{"compound": "ordered Cs0.5K0.5CdP", "space_group": "P-3m1", "system": "neutral P vacancy, pure-element reservoirs, 24-atom supercell", "method": "TM", "remark": "doubtful: it includes the strain energy of another functional's geometry", "formation energy [eV]": 2.34}
{"compound": "YMnCo4", "space_group": "F-43m", "system": "neutral Co-on-Y antisite, 24-atom cell, from the pure elements", "method": "PET-OMat-S (machine-learned potential)", "formation energy [eV]": 1.37}
{"compound": "Ag2BiBr6Na", "space_group": "R3", "system": "neutral O interstitial, pure-element reservoirs, 30-atom supercell", "method": "HSE06", "remark": "doubtful: it includes the strain energy of another functional's geometry", "formation energy [eV]": 0.69}
{"compound": "Co3Ni5", "space_group": "Pmm2", "system": "neutral Ni vacancy (site 3 of 5), 32-atom cell, Co-rich growth conditions", "method": "PBEsol", "formation energy [eV]": 1.71}